Calculated properties

crystal	system	functional	remark	result
neutral In–N bond hydrolysis in InF$_{2}$(H$_{2}$O)–NHIn(OH)$_{2}$(H$_{2}$O) (InN cluster model) in water	hydrolysis in pure H₂O, 3 explicit waters in addition to the reactants	ωB97M-V/C-PCM//B3LYP-D4	this method missed its lab check; the metal has fewer neighbors than in many solids, so may react far more easily than its film; the metal may hold too few waters; ωB97M-V's barriers on metals are below measured ones; forms with a further bridge, which can be much lower, were left out	Gibbs free energy barrier at 25 °C (largest rise from the reactants or any preceding minimum) 70.6 kJ/mol; log10(k$_{Eyring}$/s⁻¹) per bond at 25 °C in pure water 0.4
the aqueous cleavage of the Ge-Ge bond of Ge(OH)-Ge at a corner of a ten-atom cage cut from germanium and capped with H, as on a (111) face (a cluster model of germanium) by HF	3 further explicit waters, etchant at 1 mol/L, associative path	ωB97M-V/C-PCM//B3LYP-D4	this method missed its lab check; rough, as its top isn't a saddle; ωB97M-V's barriers for Ge and SiGe are far above those from measured etch rates	Gibbs free energy barrier at 25 °C (largest rise from the reactants or any preceding minimum) 138.2 kJ/mol; lg(k/s⁻¹) per bond from Eyring theory at 25 °C and c(etchant) = 1 mol/L -11.4
the aqueous oxidation of the Ge-Ge bond of Ge(OH)2-Ge on an edge of a ten-atom cage cut from germanium and capped with H, as on a (100) face (a cluster model of germanium) by peracetic acid	3 further explicit waters, etchant at 1 mol/L, multistep oxidation	PBE0-D3(BJ)/SMD//B3LYP-D4	this method missed its lab check; B3LYP-D4 and ωB97M-V disagree, so the saddle may be misplaced; ωB97M-V's barriers for Ge and SiGe are far above those from measured etch rates	Gibbs free energy barrier at 25 °C (largest rise from the reactants or any preceding minimum) 82.2 kJ/mol; lg(k/s⁻¹) per bond from Eyring theory at 25 °C and c(etchant) = 1 mol/L -1.6
Si–Ge bond cleavage in SiH$_{2}$(GeH$_{3}$)-GeH$_{3}$ (a cluster model of SiGe) by HF$_{2}$⁻ in aqueous solution	6 extra explicit H2O, [etchant] = 1 M, associative pathway	LC-ωPBE-D3(BJ)/SMD//B3LYP-D4	this method missed its lab check; rough, as its top isn't a saddle; ωB97M-V's barriers for Ge and SiGe are far above those from measured etch rates	Gibbs free energy barrier at 25 °C (largest rise from the reactants or any preceding minimum) 106.0 kJ/mol; lg(k/s⁻¹) per bond from Eyring theory at 25 °C and c(etchant) = 1 mol/L -5.8
breaking of the Si-O bond in a cluster model of SiO$_{2}$, Si(OH)$_{3}$-OSi(OH)$_{3}$, on reaction with HF in the aqueous phase	without additional explicit water molecules, etchant 1 mol L⁻¹, associative route	PBE0-D3(BJ)/SMD//B3LYP-D4	this method missed its lab check	Gibbs free energy barrier at 25 °C (largest rise from the reactants or any preceding minimum) 93.9 kJ/mol; lg(k/s⁻¹) per bond from Eyring theory at 25 °C and c(etchant) = 1 mol/L -3.7
the aqueous cleavage of the Si-H bond of Si(OSiH3)2(SiH3)-H (a cluster model of silicon's native oxide) by F⁻ with NH4⁺	3 further explicit waters, etchant at 1 mol/L, its parts already together, associative path	r2SCAN-D4/SMD//B3LYP-D4	this method missed its lab check	Gibbs free energy barrier at 25 °C (largest rise from the reactants or any preceding minimum) 48.1 kJ/mol; log10 of the per-bond transition state theory rate in s⁻¹ at 25 °C with 1 M preformed etchant complex 4.4
Hf-O bond scission by aqueous HF$_{2}$⁻ in Hf(OSiH$_{3}$)$_{2}$(OH)-OSiH$_{3}$ (a model cluster for Hf silicate)	3 additional explicit water molecules, 1 M etchant, pathway in which the metal first binds the incoming group	LC-ωPBE-D3(BJ)/SMD//B3LYP-D4	this method missed its lab check; the metal has fewer neighbors than in many solids, so may react far more easily than its film; the metal may hold too few waters; ωB97M-V's barriers on metals are below measured ones; forms with a further bridge, which can be much lower, were left out	Gibbs free energy barrier at 25 °C (largest rise from the reactants or any preceding minimum) 65.0 kJ/mol; lg(k/s⁻¹) per bond from Eyring theory at 25 °C and c(etchant) = 1 mol/L 1.4
Ge-H cleavage, GeH$_{2}$(SiH$_{3}$)-H cluster for SiGe, F⁻ with NH$_{4}$⁺, aqueous	3 more waters included explicitly, 1 mol dm⁻³ etchant with its components already associated, proceeds directly with no adduct	DLPNO-CCSD(T)/CBS//B3LYP-D4 plus ωB97M-V/SMD solvation	this method missed its lab check; ωB97M-V's barriers for Ge and SiGe are far above those from measured etch rates	Gibbs free energy barrier at 25 °C (largest rise from the reactants or any preceding minimum) 156.8 kJ/mol; log10 of the per-bond transition state theory rate in s⁻¹ at 25 °C with 1 M preformed etchant complex -14.7